Computed values

RPBE predicts that in-plane diffusion of Mn in the Σ3 (111)/[11̄0] symmetric tilt GB of BCC Mo (remark: the same calculation in r2SCAN missed its lab check) has a segregation energy from the Mo lattice interior, most stable bulk site as reference (negative = stable segregation) of -0.83 eV.
PBEsol gives C diffusion along the coincidence interface of Mo(110) with Ru(0001) (matched at 15:16 surface cells, rotated by 24.7°, Ru strained by 3% and 0.9%) (remark: the same calculation in r2SCAN missed its lab check; an idealized interface) a segregation energy from the Mo lattice interior, most stable bulk site as reference (negative = stable segregation) of -1.23 eV.
RPBE gives rhenium diffusion along the CSL heterointerface of Mo(110) and β-phase Si₃N₄(0001) (matched at 15:2 surface cells, rotated by 19.5°, Si3N4 strained by 3.6% and 1.5%) (remark: the same calculation in r2SCAN missed its lab check; an idealized interface) a segregation energy from the Mo lattice interior, most stable bulk site as reference (negative = stable segregation) of -0.43 eV.
r2SCAN predicts that nitrogen diffusion along the CSL heterointerface of Mo(110) and Ti-terminated TiN(111) (matched at 14:13 surface cells, rotated by 0.8°, TiN strained by 0.2% and -2.7%) (remark: this method missed its lab check; an idealized interface) has a segregation energy from the Mo lattice interior, most stable bulk site as reference (negative = stable segregation) of -2.86 eV.